r2SCAN predicts that AuIn3 [Pmmn] has a computed electronic band gap of 0.0 eV.
HISS predicts that the (100) facet of CuOSSc [P4/nmm] (10.8 Å film) (remark: doubtful: the cells may differ in a second way, such as a distortion that only some of them made, so their differences needn't come from the stated change) has a computed electronic band gap of 3.0 eV.
HSE12s predicts that the (010) facet of In2Pd2RhSnY3 [Amm2] (19.7 Å film) has a computed electronic band gap of 0.0 eV.
PBEsol+DMFT gives the (001) surface of IrRh2 [I41/amd] (5.7 Å film) a computed electronic band gap of 0.0 eV.
MS2 gives BrCs4FH2 [Pmmm] a computed electronic band gap of 3.3 eV.
PBEsol gives Ge4La3PdPt [Cm] a computed electronic band gap of 0.0 eV.
r²SCAN+SOC predicts that Ta2WCu [P4/mmm] has a computed electronic band gap of 0.0 eV.
rev-vdW-DF2 predicts that a sheet of SnTaVS6 [Cm] (1 layer) has a computed electronic band gap of 0.0 eV.
HSE06 predicts that the (100) facet of InLa2Zn2 [P4/mbm] (10.8 Å film) has a computed electronic band gap of 0.0 eV.
HSE06 gives the (110) facet of Nb4RhTa3 [P4/mmm] (4.6 Å film) a computed electronic band gap of 0.0 eV.
MS-B86bl gives Al2Co4RuSi3 [Amm2] a computed electronic band gap of 0.0 eV.
HSE06+D3(BJ) predicts that Mo3S2Se4 [Cm] has a computed electronic band gap of 1.4 eV.
PBEsol gives As3Mo2 [P2_1/m] a computed electronic band gap of 0.0 eV.
HSE12s gives Na2Pb2S3 [C2/m] a computed electronic band gap of 1.9 eV.
r2SCAN gives MnAu6Cd2 [C2/m] (remark: not the ground state) a computed electronic band gap of 0.0 eV.
LDA gives MgNa2Se4Si [Fmm2] a computed electronic band gap of 1.3 eV.
r2SCAN gives Al5As4GaIn2Sb4 [P1] a computed electronic band gap of 0.4 eV.
HSE06 predicts that the (110) surface of CaY2Pd [P4/mmm] (10.0 Å film) has a computed electronic band gap of 0.0 eV.
PBEsol predicts that Ga2YZn2 [I4/mmm] has a computed electronic band gap of 0.0 eV.
HSE06 predicts that RbHgF2Br [P21/m] has a computed electronic band gap of 3.7 eV.
GW (G0W0 from HSE06) predicts that Cs2S4Sn2Sr [C2/m] has a computed electronic band gap of 2.0 eV.
PBEsol+DMFT predicts that the (110) facet of CoCrMnSi [F-43m] (5.9 Å film) has a computed electronic band gap of 0.0 eV.
HSE06 predicts that SrPb4Se2S3 [Immm] has a computed electronic band gap of 1.4 eV.
HSE06 gives the (11-20) facet of GeRuTa [P-6m2] (10.6 Å film) a computed electronic band gap of 0.0 eV.